Calculations on a-As$_{29}$Ge$_{10}$In$_{9}$Se$_{52}$ with r2SCAN with HSE06's shift (remark: a learned potential made the glass) yield a refractive index at 1550 nm of 2.894. Calculations on amorphous 66.7GeO$_{2}$-33.3Ta$_{2}$O$_{5}$ (mol%) with r2SCAN+rVV10 (remark: a learned potential made the glass) yield a density of 5.813 g/cm³, a Young's modulus of 75.646 GPa, a mean coordination of the cations of 4.859, a mean bond length of 1.867 Å and a formation energy of -2.409 eV/atom. With r2SCAN+rVV10, we obtain for amorphous 39Al$_{2}$O$_{3}$-30.5La$_{2}$O$_{3}$-30.5HfO$_{2}$ (mol%) (remark: a learned potential made the glass; this method failed its lab check; its conductivities tend to be low) a Allen-Feldman thermal conductivity at 300 K of 0.777 W/(m K) and a thermal diffusivity at 300 K of 0.347 mm²/s. Calculations on amorphous Si76Y24 oxide with HSE (remark: a learned potential made the glass) yield a calculated gap with tail states of 5.778 eV.